compound & symmetry & system & functional & remark & result & experimental value \\
\hline
Pt$_{3}$Al intermetallic & Pm-3m & Ge on the Al site (Ge$_{Al}$), site fraction 1/8 & SOGGA & - & density of states within about 0.4 eV of the Fermi energy 0.537 states/eV per atom & - \\
V$_{10}$Mn intermetallic & C2/m & (001) surface plane, film thickness 9.7 Å & hybrid DFT (HSE06) & doubtful: it includes the strain energy of another functional's geometry & surface formation energy 2.85 J/m² & - \\
yttrium palladium zinc germanide (Y$_{3}$PdZn$_{3}$Ge$_{2}$) & P-62m & (10-10) surface plane, film thickness 11.8 Å & r2SCAN+D3(BJ) & - & surface formation energy 1.66 J/m² & - \\
gallium aluminum phosphide (Ga$_{2}$Al$_{3}$P$_{5}$) & I-4m2 & neutral Ga-on-Al antisite defect (Ga$_{Al}$) (site 2 of 2), relative to the pure elements, supercell of 50 atoms & MS0 & doubtful: it includes the strain energy of another functional's geometry & ΔE$_{f}$ 0.75 eV & - \\
RhPt$_{4}$Al$_{5}$ intermetallic & P4/m & (101) surface plane, film thickness 8.5 Å & hybrid DFT (HSE06) & - & vacuum work function 4.48 eV & - \\
Sb$_{2}$SeTe$_{2}$ & Pnma & As on the Se site (As$_{Se}$), site fraction 1/8 & OFR2 & doubtful: the moment doesn't fit the electron count, so bands are partly filled on this k-mesh & cell spin magnetic moment 0.709 μB; largest local magnetic moment (spin contribution) 0.190 μB & - \\
ScHf$_{4}$Rh$_{5}$ intermetallic & P4/mmm & (101) surface plane, film thickness 6.3 Å & DFT-PBEsol & - & surface formation energy 2.33 J/m² & - \\
As$_{2}$GaIn$_{2}$Sb & Pm & - & DFT (r2SCAN) & - & formation enthalpy -0.32 eV atom⁻¹ & - \\
In$_{2}$SSe(110) surface & Pmn2$_{1}$ & film thickness 3.8 Å & DFT-PBEsol & - & surface formation energy 0.18 J/m² & - \\
orthorhombic silicon diphosphide & Pnma & 2D slab, number of layers: 3 & HSE06+D3(BJ) & - & valence band maximum below the vacuum level 6.04 eV & - \\
Au$_{3}$Cu intermetallic & Pmmm & (110) surface plane, film thickness 6.1 Å & vdW-DF-cx & - & vacuum work function 5.11 eV & - \\
Pt$_{4}$LiCu$_{11}$ intermetallic & Pmmm & middle one of the dopant pairs & DFT (r2SCAN) & - & minimum Li–Li separation 3.681 Å & - \\
Y$_{3}$AgIn$_{5}$ intermetallic & P31m & neutral In interstitial (In$_{i}$), cell size N$_{atoms}$ = 27 & hybrid DFT (HSE06) & - & density of states within about 0.4 eV of the Fermi energy 0.400 states/eV per atom & - \\
Mg2Cd4SSe5 & P1 & - & hybrid DFT (HSE06) & doubtful: it includes the strain energy of another functional's geometry & mixing energy relative to Cd$_{6}$SSe$_{5}$ and Mg$_{6}$SSe$_{5}$ in the P31m structure 2.446 meV/atom & - \\
tungsten tin sulfide (WSnS$_{4}$) & Cm & 2D slab, 1-layer & r2SCAN+rVV10 & - & cleavage energy E$_{cl}$ 0.33 J/m² & - \\
Pt$_{2}$Se$_{4}$Te$_{2}$Zr & Cm & 2D slab, 1-layer & HSE06+D3(BJ) & doubtful: it includes the strain energy of another functional's geometry & formation enthalpy -0.53 eV atom⁻¹ & - \\
Pd9AgBi2 & P4/mmm & Au substituting for Pd (site 2 of 4), 1 in 18 & DFT (r2SCAN) & - & density of states within about 0.4 eV of the Fermi energy 0.520 states/eV per atom & - \\
CdS$_{2}$Se$_{2}$Zn$_{3}$ & Amm2 & As on the S site (As$_{S}$) (next to 2 Cd and 2 Zn), x_As = 25% & DFT (r2SCAN) & doubtful & cell spin magnetic moment 0.347 μB; largest local magnetic moment (spin contribution) 0.098 μB & - \\
K2CuP & Cmcm & Ni substituting for Cu, 1 in 8 & WC & - & cell spin magnetic moment 1 μB; largest local magnetic moment (spin contribution) 0.605 μB & - \\
TaPt2S2Se4 & Cm & - & rVV10 & - & density of states within about 0.4 eV of the Fermi energy 0.390 states/eV per atom & - \\
PdTl2F6 & P-3m1 & - & SevenNet-l3i5 (machine-learned potential) & - & elastic modulus C$_{11}$ 44.70 GPa; elastic modulus C$_{12}$ 20.80 GPa; elastic modulus C$_{13}$ 12.33 GPa; elastic modulus C$_{33}$ 21.19 GPa; elastic modulus C$_{44}$ -1.34 GPa & - \\
scandium iron silicide (ScFeSi) & I4/mmm & - & DFT-PBEsol & - & V/N 15.1 Å³/atom & - \\
francium iron fluoride (Fr$_{3}$FeF$_{6}$) & Fm-3m & (110) surface plane, film thickness 13.5 Å & hybrid DFT (HSE06) & - & EA 1.86 eV & - \\
TmHg intermetallic & Pm-3m & - & DFT-PBEsol & - & length of lattice vector a 3.667 Å; crystal density 12.45 g/cm3; avg. NN distance r$_{NN}$ 3.176 Å; shortest interatomic distance 3.176 Å & a = 3.632 Å (CsCl type, 298 K) \\